Calculated properties

According to DFT (r2SCAN), LuScTaNbO8 (P2) has a mean electron effective mass of 2.72 electron masses.
At the PBE+U level, InCr3O4Cl4 (Fmm2) (remark: doubtful) shows a mean electron effective mass of 1.51 electron masses.
At the DFT (LDA) level, ordered Li$_{2}$Mg$_{0.5}$Zn$_{0.5}$Si$_{0.5}$Ge$_{0.5}$O$_{4}$ (Pm, monoclinic) shows a mean electron effective mass of 0.45 electron masses.
At the PBE+D3 level, In$_{2}$GaPAs$_{2}$ (Imm2, orthorhombic) (remark: doubtful: the gap is so narrow that the bands may be inverted) shows a mean electron effective mass of 0.02 electron masses.
According to DFT (r2SCAN), YF$_{3}$ (Pm$\bar{3}$m, cubic) has a mean electron effective mass of 0.66 electron masses.
According to mBJ, AlInO$_{3}$ (R3c, rhombohedral) has a mean electron effective mass of 0.37 electron masses.
At the DFT (r2SCAN) level, ordered Sn$_{0.25}$Si$_{0.75}$O$_{2}$ (Immm, orthorhombic) shows a mean electron effective mass of 0.36 electron masses.
According to DFT (PBEsol), KAg$_{2}$SbTe$_{4}$ (I$\bar{4}$2m, tetragonal) (remark: doubtful: the gap is so narrow that the bands may be inverted) has a mean electron effective mass of 0.46 electron masses.